Computed values

At the HSE06-D3(BJ)//r²SCAN+rVV10 level, the reaction Al* + 3 F* + NH3(g) → AlF2(NH2)(g) + HF(g) at the added Al atom (originally bonded to 5 F) on α-AlF3(01-12) plus one AlF3 unit (1.92 nm^2 surface supercell) (remark: r2SCAN+rVV10 missed its lab check on which materials etch) shows an overall ΔE per removed atom of 3.99 eV. At the LC-ωPBE-D3(BJ)/SMD//B3LYP-D4 level, the aqueous cleavage of the Ti-N bond of Ti(OH)3-NHTi(OH)3 (a cluster model of the oxidised surface of a nitride of Ti) by F⁻ (3 further explicit waters, etchant at 1 mol/L, a path on which the metal first binds the new group) (remark: this method missed its lab check; the metal has fewer neighbors than in many solids, so may react far more easily than its film; the metal may hold too few waters; ωB97M-V's barriers on metals are below measured ones; forms with a further bridge, which can be much lower, were left out) shows an overall free-energy barrier ΔG‡ (25 °C, largest climb from the reactants or any earlier minimum) of 31.1 kJ/mol and a log10 k (Eyring, per bond, k in s⁻¹, 25 °C, 1 M etchant) of 7.3. According to CCSD(T)//ωB97X-D3(BJ), the gas-phase protolysis Ni(CH2CHCH2)Cp + CH3C(O)OH → Ni(CH2CHCH2)(CH3C(O)O) + CpH (remark: the same calculation in ωB97M-V missed its lab check on transition metals' reaction enthalpies; a large T1 diagnostic) has a reaction enthalpy ΔHr (298 K) of 44.8 kJ/mol. According to r²SCAN with half a core hole, an O atom (neighbours Ga at 1.90 Å (which has 4 O), Zn at 1.99 Å (4 O), Zn at 2.07 Å (4 O), Zn at 2.10 Å (4 O); 2.2 Å from the defect) at an O vacancy (charge +2; the missing O was bonded to 2 Ga and 1 Zn; nearest metals Ga at 2.0 Å, Zn at 2.5 Å, Zn at 3.1 Å, Ga at 3.2 Å and Zn at 3.4 Å) in amorphous In-Ga-Zn-O (In:Ga:Zn = 1:3:6) (1 eV broadening, energies calibrated against the measured ZnO peak) (remark: such values missed their lab check; a learned potential made the glass; includes a lasting rearrangement of the glass) has a photon energy at which the O K-edge absorption cross section first reaches 0.25 Mb of 532.23 eV, an O K-edge absorption centroid position in the 528–548 eV window of 538.90 eV, an oxygen K-edge absorption peak energy (1st of 2 peaks) of 535.4 eV and an energy of the 2nd of 2 peaks in the O K-edge XANES of 545.3 eV. According to DFT-PBEsol, the band of the antisymmetric C-H stretch of CH3 bonded to Si (2 modes per cell) at the reacting site before the step F* + SiMe3* → SiMe3F (earlier: SiMe3F dissociates at its bond to F) on bare Mo(110) (1.1 nm² cell) (remark: not checked against measurements) has an absolute IR intensity A per cell (E-field perpendicular to the surface) of 2.3 km/mol. At the DD-PBE0 on HSE06 geometries level, a Sc_Si-Mg_Si pair in 4H-SiC (4H phase, net charge -1, total spin 1, silicon h site and silicon k site, approximate point group C1) (remark: such values missed their lab check; the ground state is unsure; not corrected for spin contamination; values under 150 MHz may be the supercell's) shows a spin-spin contribution to the zero-field splitting D of -1531 MHz and a magnitude of the zero-field splitting parameter E (spin-spin contribution only) of 114 MHz. According to RPBE//rev-vdW-DF2, SiF3 adsorbed on the Si-terminated Mo3Si(110) surface pre-covered by 14.8 F nm⁻² (cell cross-section 1.35 nm^2) (remark: the same calculation in rev-vdW-DF2 missed its lab check on clean surfaces; the surface itself rearranges; the layer rearranges into a higher form than its reference, and a lower one may exist; the layer has a lower arrangement that the search missed; may include a further rebuilding of the surface) has a formation energy (gas-phase references: HF, SiH4, H2) of -2.38 eV and a ΔE_ads relative to the clean surface (positive = weaker adsorption) of 1.40 eV. At the rev-vdW-DF2 level, the band of the Si-O stretch of O bonded to Hf and Si (mixed with the Hf-O stretch of O bonded to Hf and Si; one mode per cell) at the reacting site before the step O-HfCl3* + tBuOH → O-HfCl2(OtBu)* + HCl (earlier: HfCl4 binds at O-H and loses Cl as HCl) on low-cristobalite SiO2(101) (single-silanol coverage: 4.9 nm⁻²) (supercell cross-section 1.6 nm²) shows an average bond length for the stretching mode of 1.631 Å. At the DFT-r2SCAN level, an O atom (bonded to 3 In and 1 Zn at 1.96 to 2.39 Å) in amorphous In-Ga-Zn-O (In:Ga:Zn = 1:2:1) (quenched sample no. 8, free of defects) (remark: such values missed their lab check; a learned potential made the glass; the sign means little, as η is near 1) shows a ¹⁷O quadrupole coupling constant (C_Q) of -2.21 MHz and an electric field gradient asymmetry parameter of 0.93. At the DFT-HSE06 level, a Cd_Hf center in tetragonal HfO2 (remark: a further charge may be stable) shows a most positive thermodynamically stable charge state of 0.00 e and a minimum stable charge q_min of -2 e. At the harmonic transition-state theory on optB88-vdW//rev-vdW-DF2 level, H2O* + O* → 2 OH* on the Ir(100) surface (remark: the same calculation in rev-vdW-DF2 missed its lab check on barriers; a lower minimum than the products' lies just after the saddle) shows a log10 of the reverse rate constant in s⁻¹ at 300 °C, per site at unit coverages of 10.8. According to r²SCAN+rVV10//rev-vdW-DF2, solid Fe(C5H4Me)2 (molecular crystal, space group P21/c, 4 formula units per primitive cell) (remark: the same calculation in rev-vdW-DF2 missed its lab check on differences between like compounds; melting and decomposition are ignored) has a log₁₀[p_vap(25 °C)/Pa] of -0.8, a log₁₀[p_vap(75 °C)/Pa] of 1.5, a log₁₀[p_vap(125 °C)/Pa] of 3.2 and a sublimation temperature T_sub at a vapour pressure of 1 mmHg of 364 K. According to rev-vdW-DF2//r²SCAN+rVV10, the reaction NH2* + H2S → SH* + NH3 (surface group's replacement) on amorphous Si3N4 with 4.3 NH2 and 4.3 NH per nm² (slab area 1.16 nm² per cell) (remark: not checked against measurements; its edge-sharing tetrahedra may be unusually reactive; one patch of a glass that a learned potential made) has an overall reaction energy ΔE (isolated reactants → isolated products) of -0.10 eV. According to r²SCAN+rVV10, the reaction Sr-O + NH3 → Sr-NH2 + H-O of one molecule with one Sr-O bond in amorphous SrTiO3 (at one 2.79 Å bond picked as typical, with the attacked Sr bonded to 8 O, and the leaving O to 3 Ti and 2 Sr at angles of 75°, 83°, 88° and 161° to the bond) (remark: a learned potential made the glass; other bonds change too) has a ZPE(pre-reaction complex) − ZPE(free molecule) − ZPE(empty glass) of 0.14 eV. According to B3LYP-D4/C-PCM, the first transition state in the aqueous cleavage of the Ge-Si bond of GeH(OH)2-SiH3 (a cluster model of SiGe) by F⁻ with NH4⁺ (3 further explicit waters, etchant at 1 mol/L, its parts already together, associative path; at this point: Ge-F forms) has a Ge-Si bond distance (bond to the leaving group) of 2.386 Å, a magnitude of the imaginary frequency ν‡ of 60 1/cm, a d(Ge–F) of the forming bond of 2.724 Å and an angle between the forming bond and the leaving-group bond of 74 deg. According to DFT-r2SCAN, Nb segregant at the coincidence interface between Rh(111) and β-Si3N4(0001) (Γ = 1/1.56 atoms/nm², 25:3 interface supercell, twisted by 30°, Si3N4 lattice strained 2% and 2%) (remark: this method missed its lab check; an idealized interface, with no sites tried inside the Si3N4; the host has moments that may be an artifact; the fracture surfaces are metastable) has a Rice-Wang embrittlement energy per solute atom, signed negative for embrittlers and positive for cohesion enhancers, solute ending up on the Rh fracture surface of 0.08 eV and an areal change in interface separation energy caused by the solute, solute left on the Rh surface of 0.01 J m-2. At the r²SCAN+rVV10 level, the ligand transfer Cl* + Si(CH3)3(NMe2) → NMe2* + SiCl(CH3)3, which hands NMe2 to a top Cu atom (originally bonded to 3 Cl) on CuCl (110) surface (1.60 nm^2 surface supercell) (remark: other bonds change too; the product has a lower form; the whole slab distorted, so it may not be the real surface) shows a ΔE_ZPE for the reaction, from isolated reactants to isolated products of 0.01 eV. At the optB86b-vdW on r²SCAN geometries level, vacancy-mediated migration of Os in RhAl [Pm-3m, #221] (initial configuration Os on Al site plus V(Al), ground-state pair has Os shifted to the Rh site) (remark: not checked against measurements; an upper bound; activation energies built on it missed their lab check) shows an activation energy for migration in three dimensions of 2.45 eV and a highest saddle-point energy for solute jumps, relative to the most stable solute–vacancy pair of 2.09 eV. According to ωB97X-D3(BJ), the entrance-channel complex of the gas-phase RuF5 + SiH2Cl2 → Ru(SiHCl2)F4 + HF silylation (quartet PES) has a S − S(separated reactants) at 298 K and 1 bar of -158.2 J/(mol K), a d(Ru–Cl) of the additional bond between the reactants of 2.48 Å, a Ru–Cl Mayer BO (additional inter-reactant bond) of 0.55, an overall charge on the first reactant's atoms by Hirshfeld (stockholder) partitioning of -0.22 e and a net spin population on the first reactant fragment of 3.00. According to ωB97M-V/SMD//B3LYP-D4, HF2⁻ attack on a Si(OSiH3)F2-OSiH3 cluster representing SiO2 with Si–O bond rupture in aqueous medium (2 additional explicit H₂O, etchant at 1 mol L⁻¹, associative reaction path) (remark: this method missed its lab check) has an overall free-energy barrier ΔG‡ (25 °C, largest climb from the reactants or any earlier minimum) of 25.6 kJ/mol, a log10 k (Eyring, per bond, k in s⁻¹, 25 °C, 1 M etchant) of 8.3 and a log_10 of the second-order transition-state theory rate constant per bond in M⁻¹ s⁻¹ (25 °C, dilute limit) of 8.3. At the DFT-HSE06 level, a N_C-Al_C pair in C [Fd-3m, #227] (lowest-energy structure taken separately for each charge) shows a V_rel (q = +1, EF = VBM) of 9.3 Å3, a relaxation volume ΔV_rel of the +1 charge state, Fermi energy at the conduction band edge of 10.1 Å3, a min. slope of formation energy vs. (001) biaxial tensile strain across orientational variants of the defect, q = +1, EF = VBM of -516 meV/%, a max. slope of formation energy vs. (001) biaxial tensile strain across orientational variants of the defect, q = +1, EF = VBM of -461 meV/%, a lowest slope of formation energy vs. tensile strain among defect orientations, uniaxial stress along [110], charge +1, Fermi level at the valence band maximum of -278 meV/% and a maximum strain derivative of the defect formation energy over orientations, uniaxial tension along [110], charge state +1, Fermi level at the VBM of -207 meV/%. At the optB88-vdW//rev-vdW-DF2 level, the reaction CH4* → CH3* + H* on Ru/Si-terminated CsCl-type RuSi(110) precovered with 8.2 CH3 per nm² (cell cross-section 0.97 nm^2) (remark: the same calculation in rev-vdW-DF2 missed its lab check on clean surfaces' barriers; the surface itself rearranges; the barrier may be too high, as the path starts above the reactants' lowest state; the layer rearranges into a higher form than its reference, and a lower one may exist) shows a forward barrier Ea,fwd, referenced to the adsorbed reactant of 2.03 eV. At the r²SCAN+rVV10 level, GaEt3 adsorbed on bare rutile SnO2(110) (molecular adsorption, coverage 0.78 nm⁻²) (remark: partly dissociated, with a bond stretched by over 18%; the gap nearly closes, so it's sensitive to the cell and method; at best metastable, as a reacted form is lower in r2SCAN+rVV10) shows a shortest bond from adsorbate Ga to surface O of 1.90 Å, a maximum adsorption-induced Ga–C bond length change of 0.367 Å, a largest change in d(C–C) from the free to the adsorbed molecule of -0.049 Å and a maximum adsorption-induced C–H bond length change of -0.011 Å. According to DD-PBE0 on HSE06 geometries, a v_In-N_O pair in bixbyite In2O3 [Ia-3, #206] (charge 0, spin 1, on the In site with 6 O at a mean 2.19 Å, about C1 symmetry, nucleus: In with 5 O at 2.10 to 2.20 Å and 1 N at 2.54 Å, 2.54 Å from the atom with the most spin) (remark: the isotropic part lacks core polarization) has an isotropic part of the ¹¹⁵In hyperfine interaction of 40.0 MHz and an axial component of the ¹¹⁵In hyperfine tensor, (A∥ − a_iso)/2 of 9.01 MHz.